Calculated properties

Formula & Symmetry & System & Functional & Remark & Result \\
\hline
AlAs$_2$Ga$_6$P$_5$ & P1, no. 1 & substitutional Si impurity at the Ga site (Si$_\text{Ga}$) (site 5 of 6), 1 in 12 & EV93 & - & calculated width of the largest electronic gap close to E$_F$ 1.477 eV; calculated energy gap between occupied and unoccupied states 0.000 eV \\
Al$_2$CuLiSe$_4$ & I$\bar{4}$2m, no. 121 & substitutional Cd impurity at the Al site (Cd$_\text{Al}$), 1 in 8 & GGA-PBEsol & - & calculated width of the largest electronic gap close to E$_F$ 1.350 eV; calculated energy gap between occupied and unoccupied states 0.000 eV \\
AlAs$_5$Ga$_6$P$_2$ & Cm, no. 8 & substitutional Zn impurity at the Ga site (Zn$_\text{Ga}$) (site 6 of 6), 1 in 12 & PET-OMAD-S (machine-learned potential) & - & substitution energy E$_{sub}$ 0.62 eV \\
CoGa$_2$Ir & P4/mmm, no. 123 & - & GGA-PBEsol & - & isotropic aggregate V$_P$ 5.060 km s⁻¹; polycrystalline transverse sound velocity 2.561 km s⁻¹; elastic Debye temperature θ$_D$ 367.1 K \\
Ca$_3$Ir$_4$Si$_4$ & I$\bar{4}$2m, no. 121 & substitutional Ag impurity at the Ir site (Ag$_\text{Ir}$), 1 in 12 & HSE & - & substitution energy E$_{sub}$ 1.89 eV \\
GaAl6P3As4 & P-1 & neutral Ga-on-Al antisite (next to 1 As and 5 P), 28-atom cell & r²SCAN & - & average outward displacement of the defect's nearest neighbors 0.038 Å; maximum atomic displacement in the host lattice 0.048 Å \\
BaCo$_2$F$_6$ & P$\bar{3}$1m, no. 162 & (11$\bar{2}$0) facet, 8.0 Å film & GGA-PBEsol & - & total magnetic moment per atom 0.67 μB per atom \\
ZrV2WC2 & Pmma & - & PBEsol+DMFT & - & largest screened d-shell local moment in the paramagnetic phase 0.173 μB; instantaneous d-shell moment (maximum over sites) 1.848 μB; quasiparticle mass renormalization 1.205 \\
AgAuMg$_2$ & Fm$\bar{3}$m, no. 225 & substitutional Cd impurity at the Mg site (Cd$_\text{Mg}$), 1 in 16 & r²SCAN & - & substitution energy E$_{sub}$ 0.50 eV \\
AgAl$_7$Ca$_2$ & P$\bar{4}$m2, no. 115 & - & r2SCAN+SOC & - & density of electronic states g(E) within roughly 0.4 eV on either side of the Fermi level 0.235 states/eV per atom \\
BRh$_2$Zn & P2$_1$/m, no. 11 & neutral missing B atom (v$_\text{B}$), 32-atom cell, from the pure elements & r2SCAN+SOC & doubtful: it includes the strain energy of another functional's geometry & defect formation energy 1.80 eV \\
Pb2HgS3 & C2/m & (010) surface, 14.8 Å film & r²SCAN & - & ionization energy 5.08 eV \\
S$_5$Sc$_6$Si & C2/m, no. 12 & (010) facet, 5.5 Å film & r²SCAN & - & workfunction 2.78 eV \\
L12 NbRh$_3$ & - & (311) facet, 4.6 Å film & HSE & - & calculated band gap 0.00 eV \\
Co$_4$CuFePd$_6$ & Pmm2, no. 25 & - & EAM (force field) & - & V/N 13.2 Å³/atom \\
Cl$_3$KMn & P4/mbm, no. 127 & (100) facet, 10.3 Å film & TPSS & not the ground state & maximum site-projected spin moment 4.527 μB \\
RuTi$_3$ & Cmcm, no. 63 & - & GGA-PBEsol & - & density of electronic states g(E) within roughly 0.2 eV on either side of the Fermi level 1.015 states/eV per atom; VRH shear modulus G 59.27 GPa; aggregate Young's modulus Y (VRH) 158.3 GPa; Poisson's ratio from the Hill-averaged bulk and shear moduli 0.336; isotropic aggregate V$_P$ 5.976 km s⁻¹; polycrystalline transverse sound velocity 2.974 km s⁻¹ \\
Co$_3$Si$_2$Zr & P6/mmm, no. 191 & - & HSEsol & - & density of electronic states g(E) within roughly 0.4 eV on either side of the Fermi level 0.329 states/eV per atom \\
IrB3 & P-6m2 & - & vdW-DF-cx & - & density of electronic states g(E) within roughly 0.4 eV on either side of the Fermi level 0.435 states/eV per atom \\
Cr$_3$Si & Pm$\bar{3}$n, no. 223 & substitutional Fe impurity at the Si site (Fe$_\text{Si}$), 1 in 8 & GAM & - & density of electronic states g(E) within roughly 0.4 eV on either side of the Fermi level 0.756 states/eV per atom; spin polarization ratio near the Fermi energy -4.16 %; net μ$_{spin}$ per cell 3.057 μB; maximum site-projected spin moment 2.441 μB \\
Ge$_2$Lu$_2$O$_7$ & C2/m, no. 12 & (110) facet, 16.1 Å film & r²SCAN & - & surface formation energy 1.08 J/m² \\
As$_2$CoLaNi & I$\bar{4}$m2, no. 119 & (100) facet, 4.1 Å film & r²SCAN & - & density of electronic states g(E) within roughly 0.2 eV on either side of the Fermi level 0.485 states/eV per atom; spin polarization ratio near the Fermi energy 0.61 %; maximum site-projected spin moment 0.094 μB \\
Ru4FeGa5 & P4/mmm & - & GGA-PBEsol & - & V/N 13.1 Å³/atom \\
O$_6$SrTa$_2$ & P4/mmm, no. 123 & neutral missing Ta atom (v$_\text{Ta}$), 36-atom cell, from the pure elements & MACE-MPA-0 (machine-learned potential) & - & defect formation energy 14.97 eV \\